GdFeSi (P4/nmm); PBE; magnetization M 0.00 μ_B/atom [experiment: saturation moment per atom 2.37 μB (PbFCl type)]
Ti8Mo3Rh5 (Pm-3m); r2SCAN; magnetization M 0.00 μ_B/atom
TiSnTe (P4/nmm); r2SCAN; magnetization M 0.00 μ_B/atom
SrTcN3 (C2/c); r2SCAN; magnetization M 0.00 μ_B/atom